Task: estimate the DFT-PBE result for MgCd2CuO4 (Amm2) (remark: doubtful).
Answer: DOS within ~0.2 eV of EF 0.118 states/eV per atom and spin polarization near the Fermi level -73.43 %

Q: What does DFT-PBEsol give for WMoSi4 (C2/m) (under biaxial strain of -2% in the (001) plane)?
A: The DOS within ~0.2 eV of EF is 0.088 states/eV per atom, the strain energy is 19.05 meV atom⁻¹ and the average in-plane stress (tensile positive) is -11.55 GPa.

Task: estimate the DFT-PBE result for HfZrN2 (P-6m2) (under biaxial strain of -1.6% in the (0001) plane).
Answer: DOS within ~0.2 eV of EF 0.265 states/eV per atom

Q: What does DFT-PBEsol give for VSn2S4Se2 (P3m1)?
A: The DOS within ~0.2 eV of EF is 0.311 states/eV per atom, the spin polarization near the Fermi level is 76.97 % and the maximum atom-resolved spin moment is 1.490 Bohr magnetons.

Task: estimate the DFT-PBEsol result for CuZr (Cm) (-1% biaxial strain in the (010) plane).
Answer: DOS within ~0.2 eV of EF 1.000 states/eV per atom, strain energy 2.090 meV atom⁻¹ and average in-plane stress (tensile positive) -1.920 GPa

Task: estimate the DFT (LDA) result for Co2Pt2PdNi (C2/m) (under biaxial strain of +1% in the (001) plane).
Answer: DOS within ~0.2 eV of EF 1.145 states/eV per atom, spin polarization near the Fermi level -60.02 % and maximum atom-resolved spin moment 1.979 Bohr magnetons

Task: estimate the DFT-PBE result for GeSi3C (R3m).
Answer: DOS within ~0.2 eV of EF 0.102 states/eV per atom

Task: estimate the LDA (VWN) result for Si3C (R3m) (-1% uniaxial deformation along [0001]).
Answer: DOS within ~0.2 eV of EF 0.218 states/eV per atom and Fermi-surface average of vF 7.857 10⁵ m/s